Crystal, Symmetry, Theory, Effective mass of electrons [m_e]
orthorhombic silicon diphosphide, No. 55, PBE+D3(BJ), 0.31